Computed values

- Co5Cu (P-6m2, no. 187), (11-20)-oriented surface, 4.9 Å film: r2SCAN meta-GGA calculated band gap 0.00 eV
- PtCu6 (R-3m, no. 166), (10-11)-oriented surface, 10.4 Å film: HSE06 hybrid DFT calculated band gap 0.00 eV
- FeIr2Pt, (100) slab, about 8 Å thick, with Mn for the outermost Fe: PBEsol+DMFT calculated band gap 0.00 eV
- LiMgH3 (R-3, no. 148), (11-20)-oriented surface, 9.9 Å film: GGA-PBEsol calculated band gap 3.11 eV